Simulation summary

formula	space group	case	method	remark	result
dissociation of adsorbed CH3CHCHC(CH3)O into adsorbed CH3CCHC(CH3)O and H on the Al/Ni-terminated NiAl(110) surface	-	-	rev-vdW-DF2	-	transition-state C–H bond length for the bond being broken 1.92 Å; magnitude of the imaginary vibrational wavenumber at the saddle point, slab kept rigid 601 cm^-1; q_ads(TS), net Bader charge -1.57 e; ZPE difference between transition state and initial state -0.16 eV
interstitial H in amorphous Ga-Zn oxide (Ga:Zn = 1:2)	-	Fermi level at the conduction band minimum, against ½H2	r2SCAN meta-GGA	a learned potential made the glass; not checked against measurements	SD of E_form over sites (charge state +1) 0.23 eV; standard deviation σ of the site-resolved formation energies at charge -1 (hydridic H only at charge -1) 0.27 eV
Si(111), with one H on each top Si atom	-	etch step (*Si)SiHF2 + HF(g) + H2O(g) → *SiH + H2O(g) + SiHF3(g) (HF breaking the last Si-Si back bond, with H2O as the proton's relay), 1.15 nm² cell	HSE06-D3(BJ)//r2SCAN+rVV10	r2SCAN+rVV10 missed its lab check on barriers	E_a from the adsorbed state 1.08 eV; TS energy relative to separated reactants 0.31 eV; activation energy of the reverse reaction, measured from the adsorbed products 1.87 eV
HfZrO4	Pc	F on O's site next to interstitial H, an ordered alloy, in its lowest form at each charge	r2SCAN meta-GGA	the pair may not be bound; not checked against measurements	ΔV_rel (q = +2, E_F = E_V) 2.8 Å^3; relaxation volume in charge state +2 with the Fermi level at the conduction band minimum 7.0 Å^3; sensitivity of the defect formation energy to biaxial tensile strain in the (001) plane, charge state +2, electron chemical potential at the VBM -53 meV/%; slope of defect formation energy vs. tensile strain, uniaxial stress along [100], charge +2, Fermi level at the valence band edge -60 meV/%
asymmetric 86° (8 -9 1 5)/(4 -3 -1 -15) grain boundary in hcp Ru	-	-	r2SCAN + Landauer transport	this method missed its lab check	Sharvin-corrected specific resistance 0.814 fΩ m²; average reflection probability R for electrons incident from the (8 -9 1 5) grain 54.2 %; average reflection probability R for electrons incident from the (4 -3 -1 -15) grain 60.1 %; ballistic Landauer conductance per unit area 0.7023 ×10¹⁵ S/m²
perovskite polymorph of LaScO3	-	coherently strained (001) film, biaxial ε_∥ = +1%, P21/m symmetry, referred to pseudocubic axes with b ≥ a	r2SCAN+rVV10	not checked against measurements	a-axis lattice constant 4.082 Å; unit-cell dimension b 4.082 Å; c-axis lattice constant 4.013 Å; volume per formula unit 66.85 Å^3; ⟨B–X–B⟩ angle (B = octahedral cation, X = bridging anion) 148.6 degrees; maximum angular distortion of the unit cell from 90° 1.2 degrees
SnTa3S6	No. 193	r2SCAN-relaxed structure	HSE06 hybrid DFT	-	ρλ along the a axis at constant λ 26.0 ×10⁻¹⁶ Ω m²; resistivity–mean free path product for transport along c, constant-λ approximation 517 ×10⁻¹⁶ Ω m²; resistivity scaling figure of merit ρλ (constant-λ approximation, from orientation-averaged σ) 38.0 ×10⁻¹⁶ Ω m²
breaking of the silicon–silicon bond in Si(OH)3-SiH3 (a molecular model of silicon) by HF together with HCl in water	-	reactants plus 3 explicit H2O, preformed etchant complex conc. 1 M, associative mechanism	DLPNO-CCSD(T)/CBS//B3LYP-D4 plus ωB97M-V/SMD solvation	this method missed its lab check	overall free-energy barrier ΔG‡ (25 °C, largest climb from the reactants or any earlier minimum) 93.9 kJ/mol; log10 of the Eyring rate constant per bond (s⁻¹) at 25 °C and 1 M preassociated etchant -3.7